Simulation summary

## monoclinic Al2GeSiO7 [Cm, No. 8], (010) face, thickness t = 11.8 Å
r2SCAN meta-GGA results
CBM depth below vacuum: 3.7 eV

## tetragonal Li2MgZrO4 [I-4m2, No. 119], (100) face, thickness t = 10.5 Å
optB86b-vdW results
CBM depth below vacuum: 2.3 eV

## rhombohedral La2ScAlO6 [R-3, No. 148], (11-20) face, thickness t = 11.2 Å
DFT (PBE) results
CBM depth below vacuum: 2.1 eV

## lutetium nitride (LuN), film with its surfaces parallel to the (001) planes, roughly 10 angstroms thick
r2SCAN meta-GGA results
CBM depth below vacuum: 2.7 eV